DFT results

Calculations on scheelite-type AgTcO4 with r²SCAN+rVV10 yield a formation energy of -1.25 eV/atom.